DFT results

r2SCAN+SOC run on MgTiAu4 (Cmmm) finished: density of states within about 0.2 eV of the Fermi energy = 0.333 states/eV per atom
HSE06 run on Ca2Pd3Au (R-3m) finished: density of states within about 0.2 eV of the Fermi energy = 0.318 states/eV per atom
AM05 run on SrCaZnGa (F-43m) finished: density of states within about 0.2 eV of the Fermi energy = 0.651 states/eV per atom
r²SCAN run on ScIr3 (Pm-3m), cell parameters taken from VIr3 finished: density of states within about 0.2 eV of the Fermi energy = 0.898 states/eV per atom, ⟨v_F⟩ = 4.483 10⁵ m/s
r²SCAN run on Ir2Si (P-62m) finished: density of states within about 0.2 eV of the Fermi energy = 0.854 states/eV per atom
HSE12s run on Ta2CuCS2 (P3m1) finished: density of states within about 0.2 eV of the Fermi energy = 0.164 states/eV per atom
optB86b-vdW run on Ni2Ga2Al (P-3m1), +1% (0001) biaxial strain finished: density of states within about 0.2 eV of the Fermi energy = 0.282 states/eV per atom, mean in-plane stress σ_∥ (positive = tensile) = 2.825 GPa
AM05 run on CaPdGa2Si (Imm2) finished: density of states within about 0.2 eV of the Fermi energy = 0.306 states/eV per atom
HSE06 run on CaNiSn3 (I4mm) finished: density of states within about 0.2 eV of the Fermi energy = 0.271 states/eV per atom
SCAN run on B2 PdCu (Pm-3m), at 12 GPa finished: density of states within about 0.2 eV of the Fermi energy = 0.843 states/eV per atom, ⟨v_F⟩ = 3.482 10⁵ m/s
HSE06 run on cubic Laves phase NbCr2, +0.5% (001) biaxial strain finished: density of states within about 0.2 eV of the Fermi energy = 0.574 states/eV per atom, E_strain = 0.322 meV per atom, mean in-plane stress σ_∥ (positive = tensile) = 0.466 GPa
r2SCAN+SOC run on TaV2Ge6 (C222), cell parameters taken from TaNb2Ge6 finished: density of states within about 0.2 eV of the Fermi energy = 0.504 states/eV per atom